First-principles data

r²SCAN run on YB12 (001) in Fm-3m, cubic, 7.5 Å slab finished: density of electronic states g(E) within roughly 0.2 eV on either side of the Fermi level = 0.301 states/eV per atom
PBEsol run on Ba3ZrHf2O9 in P4/mmm, tetragonal finished: cell length a = 4.165 angstrom, lattice parameter c = 12.50 angstrom
PBE run on V3B2 in P4/mbm, (100) surface, 5.7 Å film finished: average nearest-neighbor distance = 2.025 angstrom, geometric slab thickness excluding atomic radii = 4.594 angstrom, min. internuclear distance = 1.730 angstrom
PBE run on FeNiB2 in Pmn21, orthorhombic finished: cell volume per atom = 7.9 Å3/atom
MACE-MPA-0+D3(BJ) (machine-learned potential) run on AlN (001) in Fm-3m, cubic, 4.0 Å slab finished: specific surface energy = 1.86 J m⁻²
PET-MAD-S 1.6 (machine-learned potential) run on LiTi3S6 in P-3m1, neutral Li vacancy, 40-atom cell, from the pure elements (remark: doubtful: it includes the strain energy of another functional's geometry) finished: defect formation energy = 1.75 eV
r2SCAN+D3(BJ) run on cuprite Cu2O finished: calculated largest Eg near the Fermi energy = 0.829 eV, calculated energy of the lowest unoccupied state relative to the highest occupied state = 0.829 eV [experiment: band gap 2.1 eV (cuprite)]
PBEsol run on Ga2AsN (010) in Cm, monoclinic, 10.7 Å slab finished: conduction band minimum below the vacuum level = 4.01 eV
PBEsol+D3(BJ) run on Ge2SiN4 in Pm, monoclinic, O_N (site 1 of 8), 1/16 substitution (remark: doubtful: it includes the strain energy of another functional's geometry) finished: energy of substitution = -0.32 eV
PBEsol run on Mg3Sb2 in C2/m, monoclinic, v_Sb[0], 30-atom supercell at -2% (10-10) epitaxial strain finished: mean outward relaxation of the nearest neighbours around the defect = -0.112 angstrom, largest displacement magnitude among host-lattice atoms = 0.463 angstrom
PBE+D3 run on Cs5Rb6NaO12 in Pmm2, orthorhombic finished: cell volume per atom = 23.7 Å3/atom
r²SCAN run on K2MoO4 in P-1, triclinic, Sr_K (site 2 of 2), 1/8 substitution (remark: doubtful: two programs disagree under PBEsol) finished: total spin magnetic moment of the cell = 0.999 μ_B
LDA run on PtPdTe4 (010) in C2/m, monoclinic, 6.1 Å slab finished: calculated bandgap = 0.00 eV
r²SCAN run on SnPb2SeTe2 in P-3m1, (11-20) surface, 6.6 Å film finished: average nearest-neighbor distance = 3.039 angstrom, geometric slab thickness excluding atomic radii = 4.410 angstrom, min. internuclear distance = 2.945 angstrom
r²SCAN run on cristobalite-type GeO2 (001) in P41212, tetragonal, 14.4 Å slab finished: specific surface energy = 1.68 J m⁻²
optB88-vdW run on PdSe in P-3m1 finished: density of electronic states g(E) within roughly 0.4 eV on either side of the Fermi level = 0.545 states/eV per atom
PBE run on GaAl2Sb2As in P3m1, trigonal, Se_Sb (next to 1 Al and 3 Ga), 1/8 substitution (remark: doubtful) finished: total spin magnetic moment of the cell = 0.205 μ_B, largest local spin magnetic moment μ_spin = 0.015 μ_B
LDA (VWN) run on FeCl2 in R-3m, rhombohedral, isolated sheet, layer count 2 finished: density of electronic states g(E) within roughly 0.2 eV on either side of the Fermi level = 0.829 states/eV per atom, spin polarization ratio near the Fermi energy = -100 %, largest local spin magnetic moment μ_spin = 3.491 μ_B
PBEsol run on Hf3CN2 in P-3m1 finished: density of electronic states g(E) within roughly 0.4 eV on either side of the Fermi level = 0.242 states/eV per atom
PBE run on SnGeSi (100) in Imm2, orthorhombic, film thickness: 8.2 Å, termination: H finished: conduction band minimum below the vacuum level = 3.54 eV
B3LYP run on wurtzite MgS in P63mc finished: calculated bandgap = 5.02 eV
PBEsol run on InGaAl2Sb4 (11-20) in R3m, rhombohedral, 8.8 Å slab finished: ionisation energy = 4.74 eV
PBEsol+D3(BJ) run on MgCd3Hg2Zn2Te8 in C2, monoclinic finished: directional harmonic mean hole mass ⟨1/mh*⟩⁻¹ = 0.162 m₀, formation energy referenced to the I-4 phases of Cd2HgZnTe4 and Mg2HgZnTe4 = 0.076 meV atom⁻¹
vdW-DF-cx run on SnGeSe2 in P21/m, monoclinic, isolated sheet, 1L (remark: doubtful) finished: conduction band minimum below the vacuum level = 3.26 eV
optB86b-vdW run on K4HfCS6 in Imm2, orthorhombic (remark: doubtful: it includes the strain energy of another functional's geometry) finished: heat of formation = -1.08 eV per atom
LDA run on beta-Ti3Au in Pm-3n, neutral H interstitial, 32-atom cell, Au-rich (remark: doubtful: it includes the strain energy of another functional's geometry) finished: defect formation energy = -0.98 eV
r²SCAN run on MgCdZn6O8 in Cm, monoclinic finished: electron effective mass = 0.20 m₀
PBE run on HfSnO4 (100) in Cmmm, orthorhombic, 10.3 Å slab finished: ionisation energy = 7.27 eV
r²SCAN run on TiN in I4/mmm, tetragonal, at a (001) biaxial strain of +0.75% finished: density of electronic states g(E) within roughly 0.4 eV on either side of the Fermi level = 0.417 states/eV per atom
PBE run on alpha-cristobalite SiO2 (001), 8.8 Å slab finished: conduction band minimum below the vacuum level = 4.50 eV [experiment: SiO2 (amorphous): electron affinity 0.9 eV (300 K, approximate)]
PBE+U run on MnP2GeSe6, isolated sheet finished: largest local spin magnetic moment μ_spin = 4.475 μ_B
r²SCAN run on RhCo in R-3m, neutral Co vacancy, 32-atom cell, Rh-rich (remark: doubtful: it includes the strain energy of another functional's geometry) finished: defect formation energy = 1.66 eV